First-principles data

r²SCAN gives Si (space group Fd-3m, No. 227) (relaxed [100] tensile loading at a fixed hydrostatic pressure of 8 GPa, with the pressurized crystal as the stress and strain reference) a transverse strain (along [010], at 15% tensile strain) of -3.8 %, a transverse strain (along [010], at 17.5% tensile strain) of -4.3 % and a transverse strain (along [010], at 20% tensile strain) of -4.7 %.

r²SCAN gives Cu (space group Fm-3m, No. 225) (relaxed [100] tensile loading at a fixed hydrostatic pressure of 8 GPa, with the pressurized crystal as the stress and strain reference) (remark: past the first instability in r2SCAN) a transverse strain (along [010], at 25% tensile strain) of -5.8 %, a transverse strain (along [010], at 27.5% tensile strain) of -6.1 %, a transverse strain (along [010], at 30% tensile strain) of -6.3 %, a transverse strain (along [010], at 32.5% tensile strain) of -6.5 %, a transverse strain (along [010], at 35% tensile strain) of -6.7 % and a transverse strain (along [010], at 37.5% tensile strain) of -6.8 %.

r²SCAN predicts that Ge (space group Fd-3m, No. 227) (under [221] uniaxial tensile stress) has a transverse strain (perpendicular to the load and to [1-10], at 15% tensile strain) of -4.0 %, a transverse strain (perpendicular to the load and to [1-10], at 17.5% tensile strain) of -4.9 %, a transverse strain (perpendicular to the load and to [1-10], at 20% tensile strain) of -6.4 %, a transverse strain (perpendicular to the load and to [1-10], at 22.5% tensile strain) of -7.5 %, a transverse strain (perpendicular to the load and to [1-10], at 25% tensile strain) of -8.8 % and a transverse strain (perpendicular to the load and to [1-10], at 27.5% tensile strain) of -6.2 %.

r²SCAN predicts that AlN (space group P63mc, No. 186) (hexagonal wurtzite, uniaxial [0001] tension superimposed on a constant hydrostatic tensile preload of 2 GPa, other stresses relaxed, stress and strain zeroed after preloading) has a transverse strain (along [2-1-10], at 1% tensile strain) of -0.2 %, a transverse strain (along [2-1-10], at 2.5% tensile strain) of -0.4 %, a transverse strain (along [2-1-10], at 5% tensile strain) of -0.7 %, a transverse strain (along [2-1-10], at 7.5% tensile strain) of -1.0 %, a transverse strain (along [2-1-10], at 10% tensile strain) of -1.1 % and a transverse strain (along [2-1-10], at 12.5% tensile strain) of -1.2 %.

r²SCAN predicts that Al3Nb (space group I4/mmm, No. 139) (D022 structure, in tension along [110], other stresses relaxed) has a transverse strain (perpendicular to the load and to [001], at 1% tensile strain) of -0.1 %, a transverse strain (perpendicular to the load and to [001], at 2.5% tensile strain) of -0.2 %, a transverse strain (perpendicular to the load and to [001], at 5% tensile strain) of -0.4 %, a transverse strain (perpendicular to the load and to [001], at 7.5% tensile strain) of -0.5 %, a transverse strain (perpendicular to the load and to [001], at 10% tensile strain) of -0.7 % and a transverse strain (perpendicular to the load and to [001], at 12.5% tensile strain) of -0.9 %.

r²SCAN gives CSi (space group P63mc, No. 186) (4H phase, stretched in the [2-1-13] direction, transverse and shear stresses relaxed) a transverse strain (along [01-10], at 15% tensile strain) of -0.4 %, a transverse strain (along [01-10], at 16.5% tensile strain) of -0.4 %, a transverse strain (along [01-10], at 17.5% tensile strain) of -0.4 %, a transverse strain (along [01-10], at 18.8% tensile strain) of -0.3 % and a transverse strain (along [01-10], at 20% tensile strain) of -0.3 %.

r²SCAN predicts that Al3Ru2 (space group I4/mmm, No. 139) (Os2Al3-type, uniaxial tension along [001], other stress components relaxed) has a transverse strain (along [100], at 15% tensile strain) of -3.2 %, a transverse strain (along [100], at 16.2% tensile strain) of -3.2 %, a transverse strain (along [100], at 17.5% tensile strain) of -3.4 % and a transverse strain (along [100], at 20% tensile strain) of -3.4 %.

r²SCAN gives Si2W (space group I4/mmm, No. 139) (C11b, compression ∥ [001], all other σ_ij = 0) a transverse strain (perpendicular to the load and to [100], at 12% compressive strain) of 2.5 %, a transverse strain (perpendicular to the load and to [100], at 14% compressive strain) of 3.3 % and a transverse strain (perpendicular to the load and to [100], at 16% compressive strain) of 4.5 %.

r²SCAN predicts that N4Si3 (space group P63/m, No. 176) (β-Si3N4 structure, uniaxial compression along [10-10], all other stress components relaxed) has a transverse strain (along [0001], at 12% compressive strain) of 2.0 %, a transverse strain (along [0001], at 13% compressive strain) of 2.3 % and a transverse strain (along [0001], at 14% compressive strain) of 2.6 %.

r²SCAN predicts that GaN (space group P63mc, No. 186) (hexagonal wurtzite, tensile loading parallel to [10-11], cell otherwise free to deform) has a transverse strain (along [-12-10], at 1% tensile strain) of -0.2 %, a transverse strain (along [-12-10], at 2.5% tensile strain) of -0.5 %, a transverse strain (along [-12-10], at 5% tensile strain) of -0.9 %, a transverse strain (along [-12-10], at 7.5% tensile strain) of -1.3 %, a transverse strain (along [-12-10], at 10% tensile strain) of -1.5 % and a transverse strain (along [-12-10], at 12.5% tensile strain) of -1.6 %.

r²SCAN gives AlNi (space group Pm-3m, No. 221) (relaxed [100] tensile loading at a fixed hydrostatic pressure of 4 GPa, with the pressurized crystal as the stress and strain reference) (remark: past the first instability in r2SCAN) a transverse strain (along [010], at 40% tensile strain) of -10.8 %, a transverse strain (along [010], at 42.5% tensile strain) of -11.0 %, a transverse strain (along [010], at 45% tensile strain) of -11.2 %, a transverse strain (along [010], at 47.5% tensile strain) of -11.3 %, a transverse strain (along [010], at 50% tensile strain) of -11.4 % and a transverse strain (along [010], at 52.5% tensile strain) of -11.6 %.

r²SCAN predicts that W (space group Im-3m, No. 229) (under [110] uniaxial tensile stress) has a transverse strain (perpendicular to the load and to [001], at 1% tensile strain) of -0.3 %, a transverse strain (perpendicular to the load and to [001], at 2.5% tensile strain) of -0.8 %, a transverse strain (perpendicular to the load and to [001], at 5% tensile strain) of -1.5 %, a transverse strain (perpendicular to the load and to [001], at 7.5% tensile strain) of -2.2 %, a transverse strain (perpendicular to the load and to [001], at 10% tensile strain) of -2.7 % and a transverse strain (perpendicular to the load and to [001], at 12.5% tensile strain) of -3.1 %.

r²SCAN gives NTi (space group Fm-3m, No. 225) (relaxed [100] tensile loading at a fixed hydrostatic pressure of 4 GPa, with the pressurized crystal as the stress and strain reference) (remark: past the first instability in r2SCAN) a transverse strain (along [010], at 10% tensile strain) of -1.4 %, a transverse strain (along [010], at 12.5% tensile strain) of -1.8 %, a transverse strain (along [010], at 15% tensile strain) of -2.1 %, a transverse strain (along [010], at 17.5% tensile strain) of -2.4 % and a transverse strain (along [010], at 20% tensile strain) of -2.7 %.

r²SCAN gives MgO (space group Fm-3m, No. 225) (under [111] uniaxial tensile stress) a transverse strain (along [1-10], at 15% tensile strain) of -0.8 %.

r²SCAN gives Mo (space group Im-3m, No. 229) (relaxed [100] tensile loading at a fixed hydrostatic pressure of 4 GPa, with the pressurized crystal as the stress and strain reference) a transverse strain (perpendicular to the load and to [010], at 15% tensile strain) of -4.2 %.

GGA-PBEsol gives Co (space group P63/mmc, No. 194) (under [10-10] uniaxial compressive stress) a transverse strain (perpendicular to the load and to [-12-10], at 9% compressive strain) of -0.1 %, a transverse strain (perpendicular to the load and to [-12-10], at 9.2% compressive strain) of -0.3 %, a transverse strain (perpendicular to the load and to [-12-10], at 9.5% compressive strain) of -0.5 % and a transverse strain (perpendicular to the load and to [-12-10], at 10% compressive strain) of -2.0 %.